compound & system & method & remark & result \\
\hline
H interstitial near the amorphous Al$_{2}$O$_{3}$/monolayer WSe$_{2}$ interface & 0.4 Å deep on the ML WSe$_{2}$ side of interface 2, +1 charge state bonded to 1 O, -1 charge state bonded to 1 Al & r2SCAN+rVV10 & one site in one model; includes a wider rearrangement of the stack; not converged with the cell's size; its depth differs with its charge; the same calculation in HSE06 missed its lab check & effective correlation energy U (negative for negative-U behavior), charge state 0 -1.94 eV \\
interstitial H near the interface of Al2O3 on Al0.25Ga0.75N(0001) & 2.1 Å into the amorphous Al2O3 from interface 2, the N face, (000-1), of Al0.25Ga0.75N against Al2O3, bonded to 1 O at charge +1, bonded to 2 Al at charge -1 & r2SCAN meta-GGA & one site in one model; its depth differs with its charge; the same calculation in HSE06 missed its lab check & effective correlation energy U (negative for negative-U behavior), charge state 0 -2.82 eV \\
interstitial H near the interface of amorphous HfO2 on amorphous Al2O3 & 1.0 Å into the amorphous Al2O3 from interface 1, bonded to 1 O at charge +1, bonded to 1 Al + 1 Hf at charge -1 & r2SCAN meta-GGA & one site in one model; the H stays a proton, with its electrons on the stack's own atoms; the same calculation in HSE06 missed its lab check & effective correlation energy U (negative for negative-U behavior), charge state 0 -2.61 eV \\
near-interface V_Ga, fully strained (pseudomorphic) Al$_{0.5}$Ga$_{0.5}$N on GaN(0001) & in GaN, 4.2 Å from interface 2 (GaN (000$\bar{1}$), N face, against Al$_{0.5}$Ga$_{0.5}$N), 4 N neighbours & HISS & one site in one model; the defect moves or rebonds away from this site; a broken-symmetry spin state; the same calculation in HSE06 missed its lab check & effective correlation energy U (negative for negative-U behavior), charge state +2 -1.10 eV; effective correlation energy U (negative for negative-U behavior), charge state +1 0.94 eV \\
near-interface W_Si in the SiO$_{2}$/Si$_{3}$N$_{4}$ system & 1.2 Å deep in the a-SiO$_{2}$ layer measured from interface 2, bonded to 1 N and 3 O & HISS & one site in one model; the same calculation in HSE06 missed its lab check & effective correlation energy U (negative for negative-U behavior), charge state +1 2.28 eV \\
interstitial oxygen near the interface between amorphous Al$_{2}$O$_{3}$ and the underlying amorphous SiO$_{2}$ & d = 2.0 Å from interface 1 into a-Al$_{2}$O$_{3}$, bonding: 3 Al (q = +2), 4 Al (q = -2) & TASK & one site in one model; includes a wider rearrangement of the stack; the defect moves or rebonds away from this site; not converged with the cell's size; an unsure charge correction; the same calculation in HSE06 missed its lab check & effective correlation energy U (negative for negative-U behavior), charge state -1 -0.82 eV \\
oxygen interstitial (O_i) in a-In-Ga-Zn-O with In:Ga:Zn = 2:1:2 & at a site where it rests at charge 0 as a peroxide ion, with O bonded to Ga at 1.93 Å, In at 2.32 Å, In at 2.50 Å, and O bonded to Ga at 1.99 Å, Zn at 2.05 Å & DD-PBE0 & a learned potential made the glass; not checked against measurements, and a related check on crystals missed; a single hole may be bound too weakly; one site in one model; includes a lasting rearrangement of the glass & effective two-electron correlation energy (U_eff) -0.96 eV \\
interstitial hydrogen near the interface between amorphous ZrO$_{2}$ and the underlying amorphous Al$_{2}$O$_{3}$ & within amorphous ZrO$_{2}$, 5.8 Å off interface 2, attached to 1 O in charge state q = +1, to 2 Zr in charge state q = -1 & HSE06 hybrid DFT & one site in one model; the H stays a proton, with its electrons on the stack's own atoms; its depth differs with its charge; this method missed its lab check & effective correlation energy U (negative for negative-U behavior), charge state 0 -2.07 eV \\
an O vacancy near the interface of amorphous Al2O3 on bixbyite In2O3(001) & 0.1 Å into the bixbyite In2O3 from interface 2, at a site bonded to 1 Al + 2 In & r2SCAN meta-GGA & one site in one model; the same calculation in HSE06 missed its lab check & effective correlation energy U (negative for negative-U behavior), charge state +1 -0.25 eV \\
O at an interstitial site in amorphous Ga-Zn oxide (Ga:Zn = 5:1 at. ratio) & site whose relaxed geometry at charge 0 is a peroxide anion, cation neighbors Ga at 1.92 and 2.02 Å for one O, Zn at 1.99 Å and Ga at 2.05 Å for its partner & r2SCAN meta-GGA & a learned potential made the glass; not checked against measurements, and a related check on crystals missed; a single hole may be bound too weakly; one site in one model & effective two-electron correlation energy (U_eff) 0.09 eV \\
near-interface V_O, SiO$_{2}$ on Si-strained Si$_{0.75}$Ge$_{0.25}$(001) & z = 0.4 Å into a-SiO$_{2}$ (z = 0 at interface 1), bonding neighbors: 2 Si & HSE06 hybrid DFT & one site in one model; this method missed its lab check & effective correlation energy U (negative for negative-U behavior), charge state +1 -2.74 eV \\
interstitial H near SiO$_{2}$-covered polar faces of Al$_{0.25}$Ga$_{0.75}$N & 2.4 Å into the amorphous SiO2 from interface 1, the metal face, (0001), of Al0.25Ga0.75N against SiO2, bonded to 1 O at charge +1, bonded to 1 Al + 1 Si at charge -1 & HSE06 hybrid DFT & one site in one model; the H stays a proton, with its electrons on the stack's own atoms; its depth differs with its charge; this method missed its lab check & effective correlation energy U (negative for negative-U behavior), charge state 0 -2.06 eV \\
missing Si atom close to the Si$_{4}$O$_{5}$N$_{2}$/Si(001) heterointerface & 3.4 Å from interface 1 into the Si, bonded to 4 Si atoms & HISS & one site in one model; a nearby site is lower; a lower state of another sort isn't counted; a broken-symmetry spin state; the same calculation in HSE06 missed its lab check & effective correlation energy U (negative for negative-U behavior), charge state +1 0.25 eV; effective correlation energy U (negative for negative-U behavior), charge state 0 0.88 eV \\
interstitial O near the interface of SiO2 on the polar faces of 4H-SiC & 0.4 Å into the amorphous SiO2 from interface 2, the C face, (000-1), of 4H-SiC against SiO2, bonded to 1 C + 1 Si at charge +1, bonded to 3 Si at charge -2 & HISS & one site in one model; the same calculation in HSE06 missed its lab check & effective correlation energy U (negative for negative-U behavior), charge state 0 5.16 eV; effective correlation energy U (negative for negative-U behavior), charge state -1 -0.89 eV \\
interstitial hydrogen near the interface between amorphous La$_{2}$O$_{3}$ and the underlying amorphous HfO$_{2}$ & within amorphous La$_{2}$O$_{3}$, 6.3 Å off interface 2, attached to 1 O in charge state q = +1, to 4 La in charge state q = -1 & HISS & one site in one model; the H stays a proton, with its electrons on the stack's own atoms; its depth differs with its charge; the same calculation in HSE06 missed its lab check & effective correlation energy U (negative for negative-U behavior), charge state 0 -1.78 eV \\
W on Hf's site near the interface of amorphous HfO2 on monolayer WS2 & 5.7 Å into the amorphous HfO2 from interface 1, at a site bonded to 6 O & r2SCAN+rVV10 & one site in one model; the same calculation in HSE06 missed its lab check & effective correlation energy U (negative for negative-U behavior), charge state +1 0.59 eV \\
O vacancy defect near the interface of an amorphous SiO$_{2}$ film with a β-Ga$_{2}$O$_{3}$($\bar{2}$01) substrate & 1.0 Å from interface 1 on the β-Ga$_{2}$O$_{3}$ side, 3-fold Ga-coordinated site & r2SCAN meta-GGA & one site in one model; the same calculation in HSE06 missed its lab check & effective correlation energy U (negative for negative-U behavior), charge state +1 -0.27 eV \\
an O vacancy near the interface of amorphous Y2O3 on amorphous SiO2 & 1.3 Å into the amorphous SiO2 from interface 1, at a site bonded to 2 Si + 1 Y & TASK & one site in one model; includes a wider rearrangement of the stack; not converged with the cell's size; the same calculation in HSE06 missed its lab check & effective correlation energy U (negative for negative-U behavior), charge state +1 -1.50 eV \\
missing Si atom close to the HfO$_{2}$/Si(001) heterointerface & 4.6 Å into the Si from interface 2, the lower (001) face of Si against HfO2, at a site bonded to 4 Si & r2SCAN meta-GGA & one site in one model; the same calculation in HSE06 missed its lab check & effective correlation energy U (negative for negative-U behavior), charge state +1 0.03 eV \\
N substituting for O near the a-HfO$_{2}$/a-In$_{3}$GaZn$_{2}$O$_{8}$ interface & a-In$_{3}$GaZn$_{2}$O$_{8}$ side, 6.4 Å from interface 1, local coordination 1 Ga + 2 In + 1 Zn & HISS & one site in one model; includes a wider rearrangement of the stack; not converged with the cell's size; its depth differs with its charge; the same calculation in HSE06 missed its lab check & effective correlation energy U (negative for negative-U behavior), charge state +4 0.61 eV; effective correlation energy U (negative for negative-U behavior), charge state +3 -0.33 eV \\
interstitial O near the interface of Si2N2O on Si(001) & 4.4 Å into the amorphous Si2N2O from interface 1, bonded to 2 Si at charge 0, bonded to 3 Si at charge -2 & TASK & one site in one model; includes a wider rearrangement of the stack; not converged with the cell's size; the same calculation in HSE06 missed its lab check & effective correlation energy U (negative for negative-U behavior), charge state -1 -2.17 eV \\
O at an interstitial site in amorphous In-Ga oxide (In:Ga = 3:1 at. ratio) & where, in charge state 0, a peroxide bond joins an O lying 2.11 and 2.13 Å from two In atoms to an O lying 2.12 Å from In and 2.14 Å from Ga & r2SCAN meta-GGA & a learned potential made the glass; not checked against measurements, and a related check on crystals missed; a single hole may be bound too weakly; one site in one model; includes a lasting rearrangement of the glass & effective two-electron correlation energy (U_eff) 0.07 eV \\
interstitial O near the interface of Al2O3 on 4H-SiC(0001) & 5.0 Å into the 4H-SiC from interface 2, the C face, (000-1), of 4H-SiC against Al2O3, bonded to 1 C + 2 Si at charge +2, bonded to 3 Si at charge -2 & HSE06 hybrid DFT & one site in one model; this method missed its lab check & effective correlation energy U (negative for negative-U behavior), charge state +1 0.34 eV \\
interstitial C near the interface of amorphous Al2O3 on amorphous InGaZn4O7 & 3.5 Å into the amorphous InGaZn4O7 from interface 2, bonded to 3 O at charge +4, bonded to 1 In + 2 O at charge +2 & TASK & one site in one model; includes a wider rearrangement of the stack; not converged with the cell's size; the same calculation in HSE06 missed its lab check & effective correlation energy U (negative for negative-U behavior), charge state +3 -2.69 eV \\
O_i near the o-Hf$_{0.5}$Zr$_{0.5}$O$_{2}$(100)/a-Al$_{2}$O$_{3}$ interface & d = 2.4 Å from interface 1 into a-Al$_{2}$O$_{3}$, bonding: 4 Al (q = 0), 3 Al (q = -2) & TASK & one site in one model; not converged with the cell's size; the same calculation in HSE06 missed its lab check & effective correlation energy U (negative for negative-U behavior), charge state -1 -0.41 eV \\
near-interface V_Ga, fully strained (pseudomorphic) In$_{0.5}$Ga$_{0.5}$As on InP(001) & 8.1 Å deep in In$_{0.5}$Ga$_{0.5}$As, measured from interface 1, 4-fold coordinated by As & r2SCAN meta-GGA & one site in one model; a broken-symmetry spin state; the same calculation in HSE06 missed its lab check & effective correlation energy U (negative for negative-U behavior), charge state -2 0.33 eV \\
N on O's site near the interface of SiO2 on Si(001) & 1.3 Å into the amorphous SiO2 from interface 2, at a site bonded to 2 Si & r2SCAN meta-GGA & one site in one model; includes a wider rearrangement of the stack; the same calculation in HSE06 missed its lab check & effective correlation energy U (negative for negative-U behavior), charge state 0 -0.71 eV \\
interstitial Si near the interface of HfO2/SiO2 on Si(001) & 2.6 Å into the amorphous SiO2 from interface 1, the upper (001) face of Si against SiO2, bonded to 2 O at charge +2, bonded to 1 O + 2 Si at charge -2 & HSE06 hybrid DFT & one site in one model; includes a wider rearrangement of the stack; the defect moves or rebonds away from this site; its depth differs with its charge; this method missed its lab check & effective correlation energy U (negative for negative-U behavior), charge state +1 -0.12 eV \\
interstitial oxygen near the interface between amorphous HfO$_{2}$ and the underlying amorphous InGaZnO$_{4}$ & position 0.0 Å into a-HfO$_{2}$ from interface 1, 2 O nearest neighbours at charge +2, 1 Ga + 1 Hf + 1 Zn nearest neighbours at charge -2 & HSE06 hybrid DFT & one site in one model; includes a wider rearrangement of the stack; the defect moves or rebonds away from this site; not converged with the cell's size; its depth differs with its charge; this method missed its lab check & effective correlation energy U (negative for negative-U behavior), charge state -1 -3.09 eV \\
Ga vacancy near the SiO$_{2}$/GaN(1$\bar{1}$00) interface & 6.2 Å deep in GaN, measured from interface 2, 4-fold coordinated by N & HISS & one site in one model; the defect moves or rebonds away from this site; a broken-symmetry spin state; the same calculation in HSE06 missed its lab check & effective correlation energy U (negative for negative-U behavior), charge state +2 -0.38 eV; effective correlation energy U (negative for negative-U behavior), charge state +1 0.74 eV \\
Si vacancy close to the interface of a Si$_{0.5}$Ge$_{0.5}$ epilayer pseudomorphically strained to Si(001) & 4.8 Å from interface 1 into the Si, bonded to 4 Si atoms & HSE06 hybrid DFT & one site in one model; a nearby site is lower; a lower state of another sort isn't counted; this method missed its lab check & effective correlation energy U (negative for negative-U behavior), charge state +1 0.05 eV \\
interstitial O in amorphous Ga-Zn oxide (Ga:Zn = 2:1) & at a site where it rests at charge 0 as a peroxide ion, with O bonded to Ga at 1.96 Å, Zn at 2.02 Å, and O bonded to Zn at 1.98 Å, Ga at 1.98 Å & r2SCAN meta-GGA & a learned potential made the glass; not checked against measurements, and a related check on crystals missed; a single hole may be bound too weakly; one site in one model; includes a lasting rearrangement of the glass & effective two-electron correlation energy (U_eff) -0.32 eV \\